Computed values

| compound | symmetry | theory | elastic stiffness constant C11 [GPa] | elastic stiffness constant C12 [GPa] | elastic stiffness constant C13 [GPa] | elastic stiffness constant C22 [GPa] | elastic stiffness constant C23 [GPa] | elastic stiffness constant C33 [GPa] |
|---|---|---|---|---|---|---|---|---|
| In₃Pt₂Sc₂Ge | #8 | DFT (r2SCAN) | 197 | 69.3 | 78.5 | 172 | 110 | 131 |